GaAs (gallium arsenide) (space group F-43m), ordered Mg-for-Ga substitution (1 per 8 Ga sites), neutral Ga7MgAs8 cell of symmetry F-43m, in tension along [111], other stresses relaxed by r²SCAN -> length of the most stretched Ga–As bond at 12.5% tensile strain 2.785 Å, length of the most stretched Ga–As bond at 14.4% tensile strain 2.905 Å, length of the most stretched Ga–As bond at 15% tensile strain 2.962 Å, length of the most stretched Ga–As bond at 15.6% tensile strain 3.009 Å, length of the most stretched Ga–As bond at 16.2% tensile strain 3.157 Å, length of the most stretched Ga–As bond at 17.5% tensile strain 3.499 Å